Computed values

With r2SCAN+rVV10, we obtain for nickel incorporated on the iridium sublattice (next to 4 Ir and 8 Nb) in Ir4Nb3Zn (#123) (1 in every 16 substituted) an energy of substitution of 0.9 eV.

Calculations on Co10Mo2RhRuW2 (#44) with PET-OMat-S (machine-learned potential) yield a K0 of 245 GPa.

With DFT-PBEsol, we obtain for a neutral tin vacancy defect in In3La3RhSn2 (#157) (27-site supercell, all Δμ = 0 relative to the elemental phases) a defect formation energy of 1.9 eV.

Calculations on Ru2Co3Ni5 (P3m1) with N12 yield a near-Fermi-level density of states (DOS, window half-width ≈ 0.4 eV) of 1.367 states/eV per atom, a DOS spin polarization near EF of -38.37 % and a largest atomic spin magnetic moment of 1.643 μ_B.

Calculations on CuPd2Sc (#69) with DFT (LDA) yield a near-Fermi-level density of states (DOS, window half-width ≈ 0.4 eV) of 0.333 states/eV per atom.

Calculations on vanadium incorporated on the gallium sublattice in wurtzite gallium nitride (1 in every 24 substituted) with r2SCAN+D3(BJ)-ATM yield a total spin moment ms of the cell of 2 μ_B and a largest atomic spin magnetic moment of 1.579 μ_B.

Calculations on Al3GaMn16Ti4 (#215) with DFT-r2SCAN yield a near-Fermi-level density of states (DOS, window half-width ≈ 0.4 eV) of 1.151 states/eV per atom and a mixing energy relative to TiMn4Al and TiMn4Ga in the F-43m structure of -0.480 meV per atom.

Calculations on Ba2SSe3 (#1) with PET-OMat-S+D3(BJ) (machine-learned potential) yield a formation energy of -1.4 eV atom⁻¹.

Calculations on neutral hydrogen in an interstitial position in Ba2Sr7 (#162) (supercell of 27 atoms) with r2SCAN+D3(BJ) (remark: doubtful: the moment doesn't fit the electron count, so bands are partly filled on this k-mesh) yield a total spin moment ms of the cell of 2 μ_B and a largest atomic spin magnetic moment of 0.030 μ_B.

With DFT-PBEsol, we obtain for the (110) surface of Ta5W4Pd (P4/mmm) (9.1 Å film) a near-Fermi-level density of states (DOS, window half-width ≈ 0.2 eV) of 0.767 states/eV per atom.

Calculations on a neutral mercury vacancy defect (next to 1 Se and 3 Te) in CdHg3Se2Te2 (#160) (32-site supercell, all Δμ = 0 relative to the elemental phases) with DFT-PBEsol (remark: doubtful) yield a defect formation energy of 1.2 eV.

With PET-OMat-S+D3(BJ) (machine-learned potential), we obtain for RbSbSr (#129) a formation energy of -0.8 eV atom⁻¹.